First-principles data

DFT-PBEsol run on monoclinic Pd4MoTi (C2/m) finished: elastic Debye temperature θD = 399.2 K
DFT-PBEsol run on rhombohedral Sc2MgO (R-3m) finished: elastic Debye temperature θD = 468.5 K
DFT-PBEsol run on Fe2SnSi (P4/mmm), on the lattice of Fe2GaSi finished: elastic Debye temperature θD = 572.5 K
DFT-HSE06 run on TiAl3-type Pd3Ta finished: elastic Debye temperature θD = 355.2 K
DFT-PBEsol run on orthorhombic Pb2BaTe2Se (Immm), on the lattice of SrPb2Te2Se finished: elastic Debye temperature θD = 173.6 K
DFT-r2SCAN run on monoclinic Al6PtNiRh4 (C2/m) finished: elastic Debye temperature θD = 460.8 K
DFT-PBEsol run on orthorhombic Ti3SiGe (Cmcm) finished: elastic Debye temperature θD = 440.3 K
DFT-PBEsol run on orthorhombic AlPt2Sc2 (Immm), on the lattice of Sc2Co2Al finished: elastic Debye temperature θD = 316.7 K
rVV10+SOC run on SrPb2Te3 (P-3m1) finished: elastic Debye temperature θD = 176.4 K
PET-OMAD-S (machine-learned potential) run on rhombohedral ordered AlP0.5As0.5 (R3m) finished: elastic Debye temperature θD = 422.4 K
DFT-r2SCAN run on orthorhombic CoIr2Ta (Ama2) finished: elastic Debye temperature θD = 417.5 K
DFT-r2SCAN run on Rh2NiCuAl4 (Amm2) finished: elastic Debye temperature θD = 485.1 K
DFT-PBEsol run on orthorhombic ScLaO3 (Imma), on the lattice of LaYO3 finished: elastic Debye temperature θD = 366.1 K
DFT-r2SCAN run on trigonal AuAg2 (P-3m1) finished: elastic Debye temperature θD = 186.6 K
DFT-HSE06 run on tetragonal AuOsSc2 (P4/mmm) finished: elastic Debye temperature θD = 290.1 K
DFT-PBEsol run on rhombohedral ordered BeZnS0.5Te1.5 (R3m) finished: elastic Debye temperature θD = 297.3 K